Crystal  Symmetry  Case  Method  Result
wurtzite magnesium selenide  -  -1% biaxial strain parallel to (0001)  PET-MAD-S 1.6 (machine-learned potential)  strain energy 1.228 meV/atom; direction-averaged in-plane stress σip (positive for tension) -0.767 GPa
indium vanadate-V  -  -1.5% biaxial strain parallel to (001)  GGA-PBEsol  strain energy 4.340 meV/atom; direction-averaged in-plane stress σip (positive for tension) -4.314 GPa
aluminum monoxycarbide  #166  (10-10) plane strained biaxially by +2.25%, remaining dimensions unchanged  GGA-PBEsol  strain energy 13.88 meV/atom; direction-averaged in-plane stress σip (positive for tension) 9.613 GPa
fluorite cadmium(II) fluoride  #225  -2.25% uniaxial deformation along [111], cell otherwise fixed  r²SCAN  strain energy 3.872 meV/atom; longitudinal stress in uniaxial tension (+) or compression (−) -3.617 GPa
ordered AlP0.6Sb0.4  #160  -4.5% biaxial strain parallel to (10-10)  PET-OMat-S (machine-learned potential)  strain energy 40.28 meV/atom; direction-averaged in-plane stress σip (positive for tension) -5.975 GPa
Ag2Cu3Al2  #12  -3% uniaxial strain parallel to [001]  PET-MAD-S 1.6 (machine-learned potential)  strain energy 2.244 meV/atom; longitudinal stress in uniaxial tension (+) or compression (−) -1.666 GPa
GaAl2P3  #156  -1.2% biaxial strain parallel to (0001)  PET-MAD-S 1.6+D3(BJ) (machine-learned potential)  strain energy 3.475 meV/atom; direction-averaged in-plane stress σip (positive for tension) -2.349 GPa
Cu2GaBS4  #82  +1.5% uniaxial strain parallel to [100]  r²SCAN  strain energy 1.036 meV/atom; longitudinal stress in uniaxial tension (+) or compression (−) 1.371 GPa
CdInPS  #160  +2.4% uniaxial deformation along [0001], cell otherwise fixed  PET-OMAD-S (machine-learned potential)  strain energy 4.785 meV/atom; longitudinal stress in uniaxial tension (+) or compression (−) 2.513 GPa
GeSi5  #119  -3% uniaxial strain parallel to [110]  Tersoff (force field)  strain energy 5.527 meV/atom; longitudinal stress in uniaxial tension (+) or compression (−) -2.809 GPa
Al2B3N5  #119  -2% biaxial strain parallel to (100)  GGA-PBEsol  strain energy 14.84 meV/atom; direction-averaged in-plane stress σip (positive for tension) -15.92 GPa
B3As2Sb  #44  (010) plane strained biaxially by +2.4%, remaining dimensions unchanged  r²SCAN  strain energy 17.06 meV/atom; direction-averaged in-plane stress σip (positive for tension) 7.217 GPa